Compound  Symmetry  Functional  4p-projected electron count per Rb site in the occupied bands  VBM-referenced center of mass of the occupied Rb 4p partial DOS [eV]  3d-projected electron count per Cr site in the occupied bands  VBM-referenced center of mass of the occupied Cr 3d partial DOS [eV]  5s-projected electron count per Sn site in the occupied bands  VBM-referenced center of mass of the occupied Sn 5s partial DOS [eV]
RbCrSnO4  Pm  r2SCAN+U  6.0  -10.04  4.1  -1.76  0.7  -6.50